At the DFT-r2SCAN level, monoclinic ZnMg2Si2GeP6 (#8) shows a density of states N(E) averaged over approximately EF ± 0.4 eV of 0.192 states/eV per atom.

According to AM05, gold on the palladium site (AuPd) (next to 2 Pd, 8 Si and 4 Ti) in tetragonal Pd2MoTiSi4 (#123) (sublattice concentration 1/8) has a density of states N(E) averaged over approximately EF ± 0.4 eV of 0.482 states/eV per atom.